Computed values

Formula  Case  Functional  Remark  Initial-state O 1s binding-energy shift (relative to its element's mean in the defect-free film) [eV]  Initial-state O 1s binding-energy shift (relative to the same atom without the defect) [eV]
amorphous indium gallium oxide with an atomic In:Ga ratio of 1:1  O atom (bonded to 3 In and 1 Ga; 3.41 Å from the defect) at an O vacancy holding two H (charge +2; as one H on metal and a hydroxyl; the missing O was bonded to 2 In and 2 Ga; nearest metals Ga at 2.0 Å, In at 2.3 Å, Ga at 2.3 Å, In at 3.0 Å and In at 3.3 Å)  DFT-r2SCAN  not checked against measurements; a learned potential made the glass; without the cell's charged background, about 0.2 eV higher per unit of positive charge; with the core hole its sign may differ  -0.01  0.11
In-Ga-Zn oxide (amorphous, 5:1:6 metal atomic ratio)  O atom (bonded to 1 In, 1 Ga and 2 Zn; 1.89 Å from the defect) at an O vacancy (charge 0; the missing O was bonded to 2 In and 2 Zn; nearest metals In at 1.8 Å, In at 1.9 Å, Zn at 2.0 Å, Zn at 2.6 Å and Ga at 3.7 Å)  DFT-r2SCAN  not checked against measurements; a learned potential made the glass; with the core hole its sign may differ  0.75  0.56